Computed values

At the r²SCAN+rVV10 level, the etch step (*Si)SiBr3 + Br(g) → *Si• + SiBr4(g) (Br• breaking the last Si-Si back bond; once the site has reacted with 2 HBr) on Si(111) with one H on each top Si atom (1.15 nm² cell) shows a Si-Br separation at the saddle point (bond formed in the reaction) of 2.92 angstrom, a Si-Si distance at the transition state, a bond that the reaction breaks of 2.57 angstrom and a lower bound on the imaginary frequency of the transition state of 220 cm⁻¹.